{"compound": "silicon-I", "system": "interstitial C complexed with interstitial F, charge 0, spin 1/2, about Cs symmetry, nucleus: Si with 4 Si at 2.32 to 2.36 Å, 3.29 Å from the atom with the most spin, mean of 2 alike", "method": "PBEsol on HSE06 geometries", "remark": "sensitive to the k-mesh", "net unpaired spin inside the atomic Voronoi polyhedron [electrons]": 0.030}